At the r2SCAN+rVV10 level, Bi2La6Sb3Se (space group C2/m) shows a mean atoms-in-molecules (AIM) charge on La of 1.58 e, a mean atoms-in-molecules (AIM) charge on Bi of -1.56 e, a mean atoms-in-molecules (AIM) charge on Sb of -1.65 e and a mean atoms-in-molecules (AIM) charge on Se of -1.43 e.

According to r2SCAN+rVV10, Cm4Po3S4 (space group C2/m) has a Cm 6d PDOS per atom integrated over occupied states of 1.9, a Cm 5f PDOS per atom integrated over occupied states of 7.1, an occupied Cm 5f band center relative to the VBM of -2.89 eV, a polonium 6p occupation number per atom of 4.3, a polonium 6p band centre (filled states only, valence band top at zero) of -1.71 eV and a sulfur 3p occupation number per atom of 4.6.

At the r²SCAN level, AlPt2Mg2 (space group C2/c) shows an average QTAIM atomic volume of Mg of 6.3 Å3, an average QTAIM atomic volume of Pt of 33.2 Å3 and an average QTAIM atomic volume of Al of 9.1 Å3.

At the r²SCAN level, AlZrPt2 (space group Pnma) shows a density of states at the Fermi level of 0.32 per eV per atom.

According to HSE, AuPS2 (space group Cm) has a theoretical Eg^dir of 1.22 eV, a theoretical band-gap energy (incl. SOC) of 0.97 eV and a theoretical direct band gap with SOC of 1.20 eV.

According to r2SCAN+rVV10, Hg3Te2Se (space group Imm2) has an EFG tensor eigenvalue Vzz for Te of -2.17 ×10²¹ V/m², a quadrupole asymmetry parameter for tellurium of 0.70, an EFG tensor eigenvalue Vzz for Se of 2.17 ×10²¹ V/m² and a quadrupole asymmetry parameter for selenium of 0.98.

At the r²SCAN level, TiCuZn2 (space group P4/mmm) shows a Ti 3d partial density of states at the Fermi level per eV per Ti atom of 0.86, a Cu 3d partial density of states at the Fermi level per eV per Cu atom of 0.076 and a Zn 3d partial density of states at the Fermi level per eV per Zn atom of 0.012.

At the r2SCAN+U level, Ba4Mn3O7(BO3) (space group Amm2) shows a shear modulus μ of 59.5 GPa, a tensile modulus of 153 GPa, a Poisson's ratio ν of 0.28, a density of 5.82 g/cm3, a B of 116 GPa and an A^U of 0.10.

At the r²SCAN level, PtLi6KO6 (space group R-3m) shows a saturation magnetization of 0.085 T and a spin polarization at EF of -100 %.

According to r²SCAN, GaMnY3S7 (space group P63) has a bandgap pressure coefficient αP of -28.8 meV/GPa, a theoretical change in band gap per unit volumetric strain of 1.79 eV, a theoretical direct band gap deformation potential ∂Eg,dir/∂ln V of 1.65 eV, a logarithmic volume derivative of the magnetic moment of 0.15 and a B of 62.1 GPa.

At the r²SCAN level, GaIrLa (space group P63/mmc) shows an abs. cross section per particle volume (small sphere in water, 400–700 nm) of 15 μm²/μm³ and an abs. cross section per particle volume (small sphere in water, 700–1350 nm) of 6.7 μm²/μm³.

At the r2SCAN+rVV10 level, Ac4SiS3 (space group I4/mmm) shows a volume of 29.7 Å^3/atom.